Computed values

reaction Ir(C2H4)2(acac)* → Ir(C2H4)2* + acac* on Ir(211) precovered with 1.6 acac per nm², 1.82 nm² cell, acac: acetylacetonate by harmonic transition-state theory on r²SCAN+rVV10//rev-vdW-DF2 (remark: the same calculation in rev-vdW-DF2 missed its lab check on clean surfaces' barriers; the layer has a lower arrangement that the search missed; the layer rearranges into a higher form than its reference, and a lower one may exist; the search may have missed a lower arrangement of the layer; DFT didn't follow the whole path; may be too fast, as any rise to the separated fragments isn't counted) => log10 k_fwd (s⁻¹) at 200 °C 10.2, log10 k_fwd (s⁻¹) at 300 °C 10.3, log10 k_fwd (s⁻¹) at 400 °C 10.4, log10 of the reactive uptake coefficient at 300 °C, excluding site blocking by the layer 0.0
reaction Rh(EtCp)(cod)* → Rh(EtCp)* + cod* on Rh(211) precovered with 7.9 O per nm², 1.78 nm² cell, cod: 1,5-cyclooctadiene by harmonic transition-state theory on RPBE//rev-vdW-DF2 (remark: the layer rearranges into a higher form than its reference, and a lower one may exist; DFT didn't follow the whole path; may be too fast, as any rise to the separated fragments isn't counted; the reactant is unbound in this method, so this means little) => log10 k_fwd (s⁻¹) at 200 °C -8.7, log10 k_fwd (s⁻¹) at 300 °C -4.7, log10 k_fwd (s⁻¹) at 400 °C -1.9
HI* dissociation into H* and I* on CH2CHCHCH2-covered Mo(110) (CH2CHCHCH2 coverage 1.8 nm⁻²), slab cell with a surface area of 1.12 nm² by harmonic transition-state theory on optB88-vdW//rev-vdW-DF2 (remark: the same calculation in rev-vdW-DF2 missed its lab check on clean surfaces' barriers; the layer has a lower arrangement that the search missed; the saddle is mainly another motion than the bond's breaking) => log10 k_fwd (s⁻¹) at 200 °C 11.3, log10 k_fwd (s⁻¹) at 300 °C 11.5, log10 k_fwd (s⁻¹) at 400 °C 11.6, log10 of the backward rate constant in site⁻¹ s⁻¹ at 300 °C and unit coverages -10.7
surface step chd* → cyclo[CH2CHCHCHCHCH]* + H* on the Ru(0001) surface carrying 2.9 preadsorbed CH2CHCH2 per nm², 1.02 nm² cell, chd: 1,3-cyclohexadiene by harmonic transition-state theory on rev-vdW-DF2 (remark: this method missed its lab check on clean surfaces' barriers; may be too fast, as any rise to the separated fragments isn't counted) => log10 k_fwd (s⁻¹) at 200 °C 11.8, log10 k_fwd (s⁻¹) at 300 °C 12.1, log10 k_fwd (s⁻¹) at 400 °C 12.2
reaction AlH3(N(CH3)3)* → AlH3* + N(CH3)3* on Al-terminated RuAl(100) precovered with 2.5 acac per nm², 1.61 nm² cell, acac: acetylacetonate by harmonic transition-state theory on rev-vdW-DF2 (remark: this method missed its lab check on clean surfaces' barriers; the barrier may be too high, as the path starts above the reactants' lowest state; may be too fast, as any rise to the separated fragments isn't counted) => log10 k_fwd (s⁻¹) at 200 °C 4.0, log10 k_fwd (s⁻¹) at 300 °C 5.7, log10 k_fwd (s⁻¹) at 400 °C 7.0, log10 of the reactive uptake coefficient at 300 °C, excluding site blocking by the layer 0.0
reaction Cu(dmap)2* → Cu(dmap)* + dmap* on Al-terminated θ-CuAl2(001) precovered with 5.5 C2H5 per nm², 1.83 nm² cell, dmap: 1-dimethylamino-2-propoxide by harmonic transition-state theory on r²SCAN+rVV10//rev-vdW-DF2 (remark: the same calculation in rev-vdW-DF2 missed its lab check on clean surfaces' barriers; the surface itself rearranges; the layer rearranges into a higher form than its reference, and a lower one may exist; an adsorbed state may be short-lived; it may split as it lands; may be too fast, as any rise to the separated fragments isn't counted) => log10 k_fwd (s⁻¹) at 200 °C 3.4, log10 k_fwd (s⁻¹) at 300 °C 5.0, log10 k_fwd (s⁻¹) at 400 °C 6.0